TiPd7Cu4 [P-3m1] was studied in r2SCAN, where its main component V_zz of the EFG tensor at Ti equals -1.59 ×10²¹ V/m², its titanium electric field gradient (EFG) asymmetry parameter equals 0.00, its Ti quadrupolar coupling constant C_Q (absolute value) equals 9.48 MHz and its maximum titanium nuclear quadrupole resonance (NQR) frequency equals 2.03 MHz.
Within r²SCAN+rVV10, Ca3AsCl3 [Pm-3m] is found to have a pressure derivative of the band gap of -53.6 meV/GPa, a theoretical derivative of the band gap with respect to ln V of 2.31 eV, a theoretical a_V (lowest direct gap) of 2.31 eV and a K of 43.1 GPa.
half-Heusler ErPtBi was studied in r2SCAN, where its erbium 5d occupation number per atom equals 2.1, its occupied Er 5d band centre relative to E_F equals -3.13 eV, its platinum 5d occupation number per atom equals 9.0, its occupied Pt 5d band centre relative to E_F equals -3.93 eV, its bismuth 6s occupation number per atom equals 1.7 and its occupied Bi 6s band centre relative to E_F equals -11.89 eV.
Within r2SCAN, Sr3SeO6 [R-3] is found to have a r2SCAN band gap without spin-orbit coupling of 3.57 eV.
CsK3ZnSb2 [P6_3/mmc] was studied in r²SCAN+rVV10, where its average electron effective mass equals 0.42 m0.
Sc4MgIr2 [R-3m] was studied in r2SCAN (remark: metallic, and in good metals electrons carry most of the heat), where its ratio of bulk modulus to shear modulus equals 5.03, its longitudinal wave velocity equals 4.38 km/s, its transverse elastic wave velocity v_t equals 1.73 km/s, its mean acoustic wave velocity equals 1.97 km/s, its T_Debye equals 216 K and its minimal lattice thermal conductivity (k_min) equals 0.60 W/(m K).
Within r2SCAN, Ta4VS8 [P6_3/mmc] is found to have a magnetic moment of 0.00 μ_B/atom.
Rb2CaMnI6 [R-3] was studied in r²SCAN+U+rVV10, where its m_h (∥ ab) equals 4.2 m0 and its m_h* along c equals 1.6 m0.
Within r²SCAN+rVV10, C16H28Cl6MnN4 [P-1] is found to have an energy above the convex hull of 107 meV per atom, a cohesive energy of 4.35 eV atom⁻¹ and a crystallographic density D_x of 1.62 g/cm^3.
Within r²SCAN shifted to the HSE06 gap, MgB2H6 [P1] is found to have a static index of refraction (electronic only) of 1.46, an ε_∞ of 2.13, an optical constant n at 589 nm of 1.48, a birefringence Δn at long wavelengths of 0.018, a Δn at 589 nm of 0.019 and an Abbe number of 38.
Within r2SCAN, ScCuSi2 [Cmcm] is found to have a Cu quadrupolar coupling constant C_Q (absolute value) of 3.13 MHz and a maximum copper nuclear quadrupole resonance (NQR) frequency of 1.69 MHz.
Within r2SCAN, Sc4Ru3Ag [R-3m] is found to have an interband part of Im ε(ω) at a photon energy of 3 eV of 11 and an interband part of Im ε(ω) at a photon energy of 5 eV of 12.
Within r²SCAN+rVV10, CaUI6 [C2/c] is found to have an energy above the convex hull of 0.0 meV per atom, a cohesive energy of 3.48 eV atom⁻¹, a crystallographic density D_x of 4.95 g/cm^3 and a formation energy E_f calculated with spin–orbit coupling (SOC) of -1.350 eV atom⁻¹.
Y4Rh2In5 [P2/m] was studied in r2SCAN, where its average Bader charge of Y equals 1.58 e, its average Bader charge of Rh equals -1.59 e and its average Bader charge of In equals -0.63 e.
NiPt6Ge [Fmmm] was studied in r2SCAN, where its plasma frequency ω_p equals 4.87 eV, its square root of the mean-square Fermi velocity equals 4.22 ×10⁵ m/s, its ρ·λ equals 9.96 ×10⁻¹⁶ Ω m², its lowest Drude plasma frequency equals 4.13 eV, its maximum plasma energy ħω_p equals 5.89 eV and its best-axis ρλ equals 7.10 ×10⁻¹⁶ Ω m².
Within r2SCAN, Sr2Pt4Ga3Sn [P-4m2] is found to have a ΔE_f of -0.91 eV atom⁻¹.